DFT results

hydrogenated amorphous silicon, with 10% H (modelled as H12Si108), reaction Si-H + NH3 → Si-NH2 + H2 of one molecule with one Si-H bond, at one 1.5 Å bond picked for a low transition state, with the attacked Si bonded to H at 1.50, Si at 2.35, Si at 2.36 and Si at 2.38 Å, and the leaving H to 1 Si, with the molecule beside it, before it reacts / r2SCAN+rVV10 (remark: a learned potential made the glass; other bonds change too) / Si–H distance (attacked atom to leaving atom) 1.50 Å / Si···N separation of the attacked centre and the guest molecule's N 4.97 Å / r(N_mol···H_transferred) 1.03 Å / internuclear distance r between the leaving and transferred H atoms 3.39 Å